DFT results

- RbNdS2 [R-3m]: LDA (VWN) (remark: doubtful: the run may have ended in a false, metastable or unconverged electronic or spin state) computed bandgap energy 0.00 eV
- YSeS [Pmmn], 2 + 2 superlattice: HSE06 hybrid DFT computed bandgap energy 1.40 eV
- Ba2Ga6SiGe [Amm2], 1 + 1 superlattice: r2SCAN+D3(BJ) computed bandgap energy 0.00 eV
- NdPt2Ge2 [I4/mmm]: PBEsol+SOC computed bandgap energy 0.00 eV
- CsKGa2Pb2 [P4mm]: AM05 computed bandgap energy 0.00 eV
- Fe3AlSiGe [P4/mmm], 1 + 1 superlattice: HSE06 hybrid DFT computed bandgap energy 0.00 eV
- InSn [P-6m2], 1 + 1 superlattice: HSE06 hybrid DFT computed bandgap energy 0.00 eV; vs measured: InSn (phase not stated): band gap = 0 eV (a metal, no gap)
- Ir2GaSn [P-6m2]: HSE06 hybrid DFT computed bandgap energy 0.00 eV
- BST50 [Pmm2], 1 + 1 superlattice: r2SCAN meta-GGA computed bandgap energy 2.40 eV; vs measured: Ba0.5Sr0.5TiO3 (alloy, Pm-3m): optical gap = 3.05 eV (film, spin-coated at 5500 rpm on Si(100), annealed 850 C, reflectance Tauc plot)
- SrCaMg2Cu4 [P4/mmm], 2 + 2 superlattice: DFT (PBEsol) computed bandgap energy 0.00 eV
- CsKBa2Sb2 [P-3m1], 1 + 1 superlattice: vdW-DF-C09 computed bandgap energy 0.32 eV
- Sc2Zr3Ti3P4 [Pmn21], 2 + 2 superlattice: OFR2 computed bandgap energy 0.00 eV
- Ba2Sr2Pt2AuZn [P-6m2], 2 + 2 superlattice: HSE06 hybrid DFT computed bandgap energy 0.00 eV
- TaIrP [Pnma]: HSE06 hybrid DFT computed bandgap energy 0.00 eV
- SnMoO4 [I41md]: WC computed bandgap energy 0.00 eV
- TaSeS [R3m], 4 + 4 superlattice: SCAN+rVV10 computed bandgap energy 0.00 eV; vs measured: TaSeS (phase not stated): band gap = 0 eV (a metal, no gap)
- W2Ag2CuAl3 [P4mm]: HSE06 hybrid DFT computed bandgap energy 0.00 eV
- KAuAl2O4 [P-6m2], 1 + 1 superlattice: HSE06 hybrid DFT computed bandgap energy 2.21 eV
- BaSrHgSn [P4/mmm], 1 + 1 superlattice: HSE06 hybrid DFT computed bandgap energy 0.00 eV
- Mn4FeCoGe2 [P-4m2], 1 + 1 superlattice: optB86b-vdW (remark: doubtful) computed bandgap energy 0.00 eV
- Ru2BC [P-6m2], 1 + 1 superlattice: TPSS computed bandgap energy 0.00 eV
- tungsten(VI) oxide [P63]: r2SCAN meta-GGA (remark: doubtful: two programs disagree under PBEsol) computed bandgap energy 2.55 eV; vs measured: WO3 (γ, monoclinic I): band gap = 2.6 eV (298 K)
- La2AlFeO6 [R-3m], 2 + 2 superlattice: DFT (PBEsol) computed bandgap energy 0.00 eV
- BaAgSb [P63/mmc]: DFT (PBEsol) computed bandgap energy 0.00 eV
- CaLiGa3 [I-4m2]: HSE06 hybrid DFT computed bandgap energy 0.00 eV
- ZrGe [Pnma]: DFT (PBEsol) computed bandgap energy 0.00 eV; vs measured: band gap = 0 eV (metallic, no gap)
- β-dichromium nitride: DFT-LDA computed bandgap energy 0.00 eV; vs measured: band gap = 0 eV (metallic, no gap)
- CuPtAl3 [P2/c], 2 + 2 superlattice: HISS computed bandgap energy 0.00 eV
- CoPt3Al2 [Cm]: OFR2 computed bandgap energy 0.00 eV
- φ-AgIn2 [I4/mcm]: vdW-DF3-opt1 computed bandgap energy 0.00 eV; vs measured: band gap = 0 eV (C16, a metal, no gap)
- LaYC4 [P4/mmm], 1 + 1 superlattice: HSE06 hybrid DFT computed bandgap energy 0.00 eV
- NaPoS2 [I41/amd]: mTASK computed bandgap energy 0.00 eV